Simulation summary

Formula & Space group & Case & Theory & Calculated band gap [eV] \\
\hline
LuMn₂C₂ & Fddd & - & HSE12s & 0.00 \\
Fe₇Co & I4/mmm & - & HSE06 & 0.00 \\
FeCoPdNi & P4mm & - & HSE06 & 0.00 \\
(100) IrCuB surface & Fdd2 & slab thickness = 8.6 Å & HSE06 & 0.00 \\